Calculated properties

Task: estimate the rev-vdW-DF2 result for the reaction Pt(acac)* + H* → Pt* + Hacac* on Si-terminated PtSi(011) (axes b < a < c) (Hacac: acetylacetone (enol), acac: acetylacetonate) (remark: this method puts whole depositions too far uphill).
Answer: reaction energy (each species adsorbed separately) 1.02 eV